compound, system, method, remark, minimum energy thermochemically required for the reaction at 0 K [eV]
gas-phase electron-impact dissociative ionization e + Ru(O2CH)2 → Ru(O2CH)⁺ + O2CH + 2e, -, CCSD(T)//ωB97X-D3(BJ), not checked against measurements, 12.51
gas-phase dissociative electron attachment e⁻ + InMe(OSiH3) → In(OSiH3) + CH3⁻, -, B2GP-PLYP-D3(BJ)//ωB97X-D3(BJ), not checked against measurements, 0.49
gas-phase dissociative ionization e⁻ + SnMe2(tBu) → SnMe2 + tBu⁺ + 2 e⁻, -, ωB97M-V//ωB97X-D3(BJ), not checked against measurements, 7.89
gas-phase reaction e + HfH → H⁺ + Hf + 2e, -, B2GP-PLYP-D3(BJ)//ωB97X-D3(BJ), not checked against measurements; an atom's spin-orbit lowering may be too small, 16.23
gas-phase dissociative ionization e⁻ + ZrCl3(NEtMe) → ZrCl3 + NEtMe⁺ (rearranged) + 2 e⁻, -, ωB97M-V//ωB97X-D3(BJ), not checked against measurements, 9.02
gas-phase electron-impact dissociative ionization e + ZnCl(OH) → ZnCl⁺ + OH + 2e, -, ωB97M-V//ωB97X-D3(BJ), not checked against measurements, 13.00
the gas-phase dissociative ionization e⁻ + AlH(NH2)2 → AlH(NH2) + NH2⁺ + 2 e⁻, -, r2SCAN-D4//ωB97X-D3(BJ), not checked against measurements, 15.42
gas-phase dissociative electron attachment e⁻ + GeCl3(OiPr) → GeCl2(OiPr) + Cl⁻, -, ωB97M-V//ωB97X-D3(BJ), not checked against measurements, 0.28
the gas-phase ion-pair formation e⁻ + ReO(NH2) → ReO⁺ + NH2⁻ + e⁻, -, PBE0-D3(BJ)//ωB97X-D3(BJ), not checked against measurements; a ground state's spin is unsure, 12.03
gas-phase dissociative electron attachment e⁻ + SeMe(SMe) → Se(SMe)⁻ + CH3, -, r2SCAN-D4//ωB97X-D3(BJ), not checked against measurements, 0.34
gas-phase ion-pair formation e⁻ + Li(Me-amd) → Li⁺ + Me-amd⁻ + e⁻, "Me-amd: N,N'-dimethylacetamidinato", PBE0-D3(BJ)//ωB97X-D3(BJ), not checked against measurements, 7.56
the gas-phase ion-pair formation e⁻ + AlH3(SMe2) → AlH3⁻ + Me2S⁺ + e⁻, -, CCSD(T)//ωB97X-D3(BJ), not checked against measurements, 9.16
gas-phase dissociative electron attachment e⁻ + Au(CNMe) → Au + CNMe⁻ (as loosely held pieces), CNMe: methyl isocyanide, r2SCAN-D4//ωB97X-D3(BJ), not checked against measurements, 1.45
gas-phase dissociative ionization e⁻ + AlCl2(dmp) → AlCl2⁺ + dmp + 2 e⁻, dmp: 3-dimethylaminopropyl, PBE0-D3(BJ)//ωB97X-D3(BJ), not checked against measurements, 12.53
gas-phase ion-pair formation e⁻ + AsH(OMe) → AsH⁻ + OCH3⁺ (rearranged) + e⁻, -, ωB97M-V//ωB97X-D3(BJ), not checked against measurements, 8.89
gas-phase dissociative electron attachment e⁻ + CH3C≡CH → CH3CC + H⁻, parent molecule: propyne, B2GP-PLYP-D3(BJ)//ωB97X-D3(BJ), not checked against measurements, 5.23
the gas-phase dissociative ionization e⁻ + AlH2(NHMe) → AlH2 + NHMe⁺ (rearranged) + 2 e⁻, -, B2GP-PLYP-D3(BJ)//ωB97X-D3(BJ), not checked against measurements, 10.29
process VOCl2(g) + e⁻ → VOCl(g) + Cl⁺(g) + 2e⁻, -, PBE0-D3(BJ)//ωB97X-D3(BJ), not checked against measurements, 16.98
gas-phase dissociative ionization e⁻ + Al(NEt2)2 → Al(NEt2)⁺ + NEt2 + 2 e⁻, -, PBE0-D3(BJ)//ωB97X-D3(BJ), not checked against measurements, 9.40
reaction GaClBr2(g) + e⁻ → GaClBr⁻(g) + Br(g), -, B2GP-PLYP-D3(BJ)//ωB97X-D3(BJ), not checked against measurements, 0.46
reaction TeHI(g) + e⁻ → TeH⁻(g) + I(g), -, ωB97M-V//ωB97X-D3(BJ), not checked against measurements, -0.52
process MoOCl2(g) + e⁻ → MoOCl(g) + Cl⁺(g) + 2e⁻, -, r2SCAN-D4//ωB97X-D3(BJ), not checked against measurements, 17.48
gas-phase dissociative electron attachment e⁻ + GaMe2(NCO) → GaMe2 + NCO⁻, -, ωB97M-V//ωB97X-D3(BJ), not checked against measurements, 1.18
the gas-phase dissociative ionization e⁻ + CuCp(CNMe) → Cu(CNMe) + Cp⁺ + 2 e⁻, CNMe: methyl isocyanide, r2SCAN-D4//ωB97X-D3(BJ), not checked against measurements, 11.98
gas-phase electron-impact dissociative ionization e + RuOCl2 → RuCl2⁺ + O + 2e, -, B2GP-PLYP-D3(BJ)//ωB97X-D3(BJ), not checked against measurements; a ground state's spin is unsure, 14.35
gas-phase dissociative ionization e⁻ + MoCl2(NMe2) → MoCl(NMe2)⁺ + Cl + 2 e⁻, -, CCSD(T)//ωB97X-D3(BJ), not checked against measurements, 11.17
gas-phase electron-impact dissociative ionization e + CrO2Cl(NH2) → CrO2Cl⁺ + NH2 + 2e, -, B2GP-PLYP-D3(BJ)//ωB97X-D3(BJ), not checked against measurements, 13.23
the gas-phase dissociative ionization e⁻ + Ir(acac)(chd) → Ir(chd)⁺ + acac + 2 e⁻, "acac: acetylacetonato, chd: 1,3-cyclohexadiene", B2GP-PLYP-D3(BJ)//ωB97X-D3(BJ), not checked against measurements, 11.38
gas-phase dissociative ionization e⁻ + Cu(dmap)2 → Cu(dmap)⁺ + dmap + 2 e⁻, dmap: 1-dimethylamino-2-propoxo, PBE0-D3(BJ)//ωB97X-D3(BJ), not checked against measurements, 10.46
gas-phase dissociative ionization e⁻ + SiF3(NEt2) → SiF3⁺ + NEt2 + 2 e⁻, -, r2SCAN-D4//ωB97X-D3(BJ), not checked against measurements, 13.39
gas-phase electron-impact dissociative ionization e + GaH(NH2)2 → Ga(NH2)2⁺ + H + 2e, -, r2SCAN-D4//ωB97X-D3(BJ), not checked against measurements, 10.17
gas-phase dissociative electron attachment e⁻ + GaBr3(SMe2) → GaBr2(SMe2)⁻ + Br, -, ωB97M-V//ωB97X-D3(BJ), not checked against measurements, 0.99